First-principles data

NiPtPd8Bi2 (C2/m, monoclinic), at p = 6 GPa
functional: vdW-DF3-opt2
density of electronic states g(E) within roughly 0.4 eV on either side of the Fermi level: 0.850 states/eV per atom

Zn4SSe3 (Pmmm, orthorhombic)
functional: HSE06 hybrid DFT
lowest zone-center optical phonon frequency (negative if imaginary): -95.21 cm⁻¹

Ba2TiPtO6 (Fm-3m)
functional: DFT (PBEsol)
heat of formation: -2.4 eV atom⁻¹

PtAg5 (P-62m, hexagonal)
functional: PET-OMat-S (machine-learned potential)
shear modulus (VRH average): 29.88 GPa
Young's modulus (Voigt–Reuss–Hill average): 82.00 GPa
C11: 147.9 GPa
C12: 93.31 GPa
C13: 75.63 GPa
C33: 175.3 GPa

Ba3HfTiSnO9 (P3m1)
functional: LDA+U
ε_s: 33

Pb3CdSSe3 (Imm2, orthorhombic), (001) plane strained biaxially by -0.5%
functional: HSE12
computed minimum vertical band gap: 1.737 eV

TaMoPt2 (Cmmm, orthorhombic)
functional: MS-B86bl
mean atomic volume: 15 Å3/atom

ZnSnTeO6 (P312), on the lattice of CdSnTeO6
functional: DFT (PBEsol)
remark: without LO-TO splitting
highest phonon wavenumber at q = 0 (without LO–TO splitting): 606 cm⁻¹